DFT results

Q: What does LAK on r²SCAN geometries give for an O atom (bonded to 2 In and 1 Ga; 3.06 Å from the defect) at an O vacancy holding one H (charge -1; as H on metal; the missing O was bonded to 1 In, 2 Ga and 1 Zn; nearest metals Ga at 1.9 Å, Ga at 2.2 Å, In at 2.3 Å, Ga at 2.9 Å and Zn at 3.0 Å) in low-density amorphous structure of InGaZnO4 at 4.75 grams per cubic centimetre (remark: such values missed their lab check; a learned potential made the glass; metals trap two of the electrons, and in HSE06 such forms are almost never as stable as charge +1)?
A: The oxygen-17 quadrupolar coupling C_Q is 5.70 MHz.

Q: What does r2SCAN give for an O atom (bonded to 2 In, 1 Ga and 1 Zn at 1.90 to 2.27 Å) in amorphous In-Ga-Zn oxide (In:Ga:Zn = 10:1:1) (defect-free, quenched sample 3) (remark: such values missed their lab check; a learned potential made the glass)?
A: The oxygen-17 quadrupolar coupling C_Q is -3.05 MHz and the η_Q is 0.43.